At the rev-vdW-DF2 with HSE06 band edges level, a hydrogen atom occupying an arsenic lattice site in CuAu-I Ga$_{0.5}$Al$_{0.5}$As (an ordered alloy, with the pure elements as reservoirs) (remark: not checked against measurements) shows an E$_{form}$ (E$_F$ at midgap) of 2.78 eV and a lowest-formation-energy charge state at midgap of 0.00 e.
According to rev-vdW-DF2 with HSE06 band edges, Ga on Sb's site in orthorhombic Sb2Se3 (Pnma) (on the 4c site with 5 Se neighbours at a mean 2.84 Å, with the pure elements as reservoirs) (remark: not checked against measurements) has an E$_{form}$ (E$_F$ at midgap) of -0.09 eV and a lowest-formation-energy charge state at midgap of 0.00 e.
According to rev-vdW-DF2 with HSE06 band edges, a tungsten interstitial defect in rhombohedral MoS$_2$ (with the pure elements as reservoirs) (remark: a lower state may be missing; not checked against measurements) has an E$_{form}$ (E$_F$ at midgap) of 3.93 eV and a lowest-formation-energy charge state at midgap of 1 e.
At the r2SCAN with HSE06 band edges level, B on Ga's site in wurtzite GaN (P63mc) (with the pure elements as reservoirs) (remark: not checked against measurements) shows an E$_{form}$ (E$_F$ at midgap) of 0.60 eV and a lowest-formation-energy charge state at midgap of 0.00 e.
According to r2SCAN with HSE06 band edges, a chlorine interstitial defect in InN (with the pure elements as reservoirs) (remark: an unsure finite-size correction; a lower state may be missing; not checked against measurements) has an E$_{form}$ (E$_F$ at midgap) of 2.29 eV and a lowest-formation-energy charge state at midgap of 1 e.
According to r2SCAN with HSE06 band edges, a nickel interstitial defect in zinc blende BN (with the pure elements as reservoirs) (remark: a lower state may be missing; not checked against measurements) has an E$_{form}$ (E$_F$ at midgap) of 12.45 eV and a lowest-formation-energy charge state at midgap of 0.00 e.
At the HSE06 hybrid DFT level, an indium atom occupying an aluminum lattice site in AlSb (with the pure elements as reservoirs) (remark: not checked against measurements) shows an E$_{form}$ (E$_F$ at midgap) of 0.21 eV, a lowest-formation-energy charge state at midgap of 0.00 e and an E$_f$(q = 0, E$_F$ = E$_{VBM}$) of 0.21 eV.
According to rev-vdW-DF2 with HSE06 band edges, Sb on Al's site in zinc-blende AlAs (F-43m) (with the pure elements as reservoirs) (remark: not checked against measurements) has an E$_{form}$ (E$_F$ at midgap) of 2.58 eV and a lowest-formation-energy charge state at midgap of 1 e.
According to r2SCAN with HSE06 band edges, Pd on Zr's site in ZrO2 (P42/nmc) (with the pure elements as reservoirs) (remark: not checked against measurements) has an E$_{form}$ (E$_F$ at midgap) of 10.99 eV and a lowest-formation-energy charge state at midgap of -2 e.
At the HSE06 hybrid DFT level, a substitutional iridium dopant in C (Fd$\bar{3}$m) (with the pure elements as reservoirs) (remark: a hybrid suits this metal reservoir poorly; not checked against measurements) shows an E$_{form}$ (E$_F$ at midgap) of 10.85 eV, a lowest-formation-energy charge state at midgap of 1 e, an E$_f$(q = +1, E$_F$ = E$_{VBM}$) of 8.20 eV, an E$_f$(q = 0, E$_F$ = E$_{VBM}$) of 11.39 eV and an E$_f$(q = -1, E$_F$ = E$_{VBM}$) of 15.66 eV.
At the HSE06 hybrid DFT level, a carbon atom occupying a fluorine lattice site in alpha-AlF$_3$ (with the pure elements as reservoirs) (remark: not checked against measurements) shows an E$_{form}$ (E$_F$ at midgap) of 11.18 eV, a lowest-formation-energy charge state at midgap of 0.00 e, an E$_f$(q = +3, E$_F$ = E$_{VBM}$) of -0.96 eV, an E$_f$(q = +2, E$_F$ = E$_{VBM}$) of 2.38 eV, an E$_f$(q = +1, E$_F$ = E$_{VBM}$) of 6.16 eV and an E$_f$(q = 0, E$_F$ = E$_{VBM}$) of 11.18 eV.
According to rev-vdW-DF2 with HSE06 band edges, a sodium interstitial defect in cubic perovskite SrTiO$_3$ (with the pure elements as reservoirs) (remark: a lower state may be missing; not checked against measurements) has an E$_{form}$ (E$_F$ at midgap) of 1.80 eV and a lowest-formation-energy charge state at midgap of 1 e.